gaseous PH(iPr)⁺, rearranged, cation of: hydrido(isopropyl)phosphorus
functional: ωB97M-V//ωB97X-D3(BJ)
ground-state spin multiplicity: 1